According to r2SCAN meta-GGA, a Ga atom (bonded to 4 O; to 5 O without the defect; 2.22 Å from the defect) at an O vacancy (charge 0; the missing O was bonded to 2 Ga and 2 Zn; nearest metals Zn at 2.1 Å, Ga at 2.2 Å, Ga at 2.2 Å, Zn at 2.3 Å and Ga at 3.5 Å) in amorphous gallium zinc oxide with an atomic Ga:Zn ratio of 2:1 (remark: such values missed their lab check; a learned potential made the glass) has a ⁷¹Ga quadrupolar coupling constant C_Q of -18.5 MHz and a quadrupole asymmetry parameter η of 0.48. According to r2SCAN meta-GGA, a Ga atom (bonded to 5 O at 1.87 to 2.07 Å) in amorphous indium gallium zinc oxide with an atomic ratio of In:Ga:Zn = 1:4:1 (defect-free, melt-quenched sample 4) (remark: such values missed their lab check; a learned potential made the glass) has a ⁷¹Ga quadrupolar coupling constant C_Q of -18.8 MHz and a quadrupole asymmetry parameter η of 0.63. According to r2SCAN meta-GGA, a Ga atom (bonded to 4 O; 3.04 Å from the defect) at an O vacancy with one H 2.2 Å away (charge -1; as H on metal; the missing O was bonded to 2 Ga and 1 Zn; the metals nearest to the vacant site are Ga at 1.6 Å, Ga at 1.7 Å, Zn at 2.4 Å, Ga at 3.0 Å and Ga at 3.1 Å) in amorphous gallium zinc oxide with an atomic Ga:Zn ratio of 5:1 (remark: such values missed their lab check; a learned potential made the glass; metals trap two of the electrons) has a ⁷¹Ga quadrupolar coupling constant C_Q of 13.7 MHz and a quadrupole asymmetry parameter η of 0.41. According to LAK on r2SCAN geometries, a Ga atom (neighbours O at 1.93, 1.93, 1.95, 1.97 and 2.25 Å; H at 1.89 Å; nearest metal Ga at 2.97 Å; 1.89 Å from the defect) at interstitial H (charge -1; as H on metal; nearest metals Ga at 1.9 Å, In at 1.9 Å, Ga at 3.0 Å, Ga at 3.2 Å and Ga at 3.5 Å) in amorphous In-Ga oxide (In:Ga = 1:5) (remark: such values missed their lab check; a learned potential made the glass; usually not the lowest form at this charge) has a ⁷¹Ga quadrupolar coupling constant C_Q of -10.7 MHz and a quadrupole asymmetry parameter η of 0.18. At the r2SCAN meta-GGA level, a Ga atom (bonded to 5 O; 3.69 Å from the defect) at interstitial H (charge +1; as a hydroxyl; nearest metals Ga at 2.5 Å, Ga at 2.7 Å, Ga at 2.7 Å, In at 2.7 Å and Ga at 3.3 Å) in amorphous indium gallium oxide with an atomic In:Ga ratio of 1:2 (remark: such values missed their lab check; a learned potential made the glass) shows a ⁷¹Ga quadrupolar coupling constant C_Q of -22.9 MHz and a quadrupole asymmetry parameter η of 0.26. At the r2SCAN meta-GGA level, a Ga atom (bonded to 4 O; 3.17 Å from the defect) at interstitial H (charge +1; as a hydroxyl; nearest metals Ga at 2.4 Å, In at 2.6 Å, Ga at 2.7 Å, Zn at 2.9 Å and Ga at 3.2 Å) in amorphous indium gallium zinc oxide with an atomic ratio of In:Ga:Zn = 1:3:2 (remark: such values missed their lab check; a learned potential made the glass; the sign means little, as η is near 1) shows a ⁷¹Ga quadrupolar coupling constant C_Q of -14.8 MHz and a quadrupole asymmetry parameter η of 0.92. According to HSE06 on r2SCAN geometries, a Ga atom (bonded to 4 O; to 5 O without the defect; 2.28 Å from the defect) at an O vacancy holding two H (charge +2; as one H on metal and a hydroxyl; the missing O was bonded to 2 In and 2 Ga; nearest metals Ga at 2.0 Å, In at 2.3 Å, Ga at 2.3 Å, In at 3.0 Å and In at 3.3 Å) in amorphous indium gallium oxide with an atomic In:Ga ratio of 1:1 (remark: such values missed their lab check; a learned potential made the glass; the sign means little, as η is near 1) has a ⁷¹Ga quadrupolar coupling constant C_Q of -18.4 MHz. At the LAK on r2SCAN geometries level, a Ga atom (bonded to 4 O; 3.32 Å from the defect) at an O vacancy holding one H (charge +1; as H on metal; the missing O was bonded to 1 Ga and 2 Zn; nearest metals Ga at 1.7 Å, Zn at 1.9 Å, Zn at 3.3 Å, Zn at 3.3 Å and Ga at 3.3 Å) in amorphous gallium zinc oxide with an atomic Ga:Zn ratio of 1:2 (remark: such values missed their lab check; a learned potential made the glass) shows a ⁷¹Ga quadrupolar coupling constant C_Q of -20.5 MHz. At the HSE06 on r2SCAN geometries level, a Ga atom (bonded to 4 O; 3.59 Å from the defect) at an O vacancy with one H 2.5 Å away (charge -1; as H on metal; the missing O was bonded to 3 Ga; the metals nearest to the vacant site are Ga at 1.1 Å, Ga at 1.6 Å, Ga at 2.5 Å, Ga at 3.1 Å and Ga at 3.4 Å) in a-Ga2O3 (remark: such values missed their lab check; a learned potential made the glass; metals trap two of the electrons) shows a ⁷¹Ga quadrupolar coupling constant C_Q of 17.1 MHz. At the r2SCAN meta-GGA level, a Ga atom (bonded to 4 O; 3.61 Å from the defect) at an O vacancy holding one H (charge +1; as H on metal; the missing O was bonded to 2 Ga and 1 Zn; nearest metals Ga at 1.8 Å, Ga at 2.7 Å, Zn at 3.0 Å, Zn at 3.5 Å and Ga at 3.6 Å) in amorphous gallium zinc oxide with an atomic Ga:Zn ratio of 1:1 (remark: such values missed their lab check; a learned potential made the glass) shows a ⁷¹Ga quadrupolar coupling constant C_Q of 19.7 MHz and a quadrupole asymmetry parameter η of 0.55. According to HSE06 on r2SCAN geometries, a Ga atom (with a share of the trapped electrons; neighbours O at 1.88, 1.91 and 1.96 Å; nearest metal In at 2.65 Å; 3.05 Å from the defect) at interstitial H (charge -1; as a hydroxyl; nearest metals Ga at 2.4 Å, Zn at 2.6 Å, In at 2.8 Å, Ga at 3.0 Å and Ga at 3.1 Å) in amorphous In-Ga-Zn oxide (In:Ga:Zn = 2:3:1) (remark: such values missed their lab check; a learned potential made the glass; metals trap two of the electrons, and in HSE06 such forms are almost never as stable as charge +1; includes a lasting rearrangement of the glass; the sign means little, as η is near 1) has a ⁷¹Ga quadrupolar coupling constant C_Q of -29.2 MHz and a quadrupole asymmetry parameter η of 0.92.